| crystal | symmetry | case | functional | average volume per atom [A^3/atom] |
|---|---|---|---|---|
| Ba₃Si₄ | #71 | - | DFT (PBEsol) | 27 |
| ZrCoNi | Cmcm | - | DFT (r2SCAN) | 14 |
| Pb₂S₃SeSn₂ | #65 | +1% [001] uniaxial strain | hybrid DFT (HSE06) | 26 |
| Ca₄O₁₀Ti₃ | #139 | - | SevenNet-0 (machine-learned potential) | 12 |
| Ti6C2O | P42/mnm | - | hybrid DFT (HSE06) | 13 |
| Co₄In₂NiRu | #166 | - | DFT (PBEsol) | 13 |
| Al₃Cu₂HfNiSc₂ | #38 | - | DFT (PBEsol) | 16 |
| Ge₂H₇N₃O₂ | #2 | - | SevenNet-l3i5+D3(BJ) (machine-learned potential) | 10 |